DFT results

crystal & symmetry & theory & result \\
\hline
CrMoCl$_{6}$ & No. 43 & DFT-PBE & net spin moment 0.75 μ_B/atom \\
ordered LaI$_{2.25}$Br$_{0.75}$ & No. 1 & DFT-HSE06 & computed minimum direct band gap 3.44 eV \\
Ag$_{2}$ZnCl$_{4}$ & No. 121 & HSEsol & computed minimum direct band gap 3.76 eV; crystallographic density D$_{x}$ 3.70 g/cm3; formation energy ΔE$_{cp}$ relative to the most competing phases 1 meV/atom \\
Sr$_{2}$LaInS$_{4}$ & No. 129 & DFT-r2SCAN & formation energy per atom -1.97 eV atom⁻¹ \\
LaRhGe & No. 129 & DFT-PBE & crystallographic density D$_{x}$ 7.85 g/cm3; formation energy ΔE$_{cp}$ relative to the most competing phases 37 meV/atom; cohesive energy 5.43 eV atom⁻¹; density of states at the Fermi level 0.71 per eV per atom \\
CaFeO(BO$_{3}$) & No. 40 & DFT-r2SCAN & maximum on-site magnetic moment 3.62 μ_B; magnetization 0.00 T; energy of the lowest non-ferromagnetic order relative to the ferromagnetic state -230 meV per magnetic atom \\
mercury chromite & No. 227 & DFT-PBEsol & formation energy per atom -1.50 eV atom⁻¹ \\
SbAsBr$_{5}$F$_{3}$ & No. 8 & r²SCAN+D4 & net spin moment 0.00 μ_B/atom \\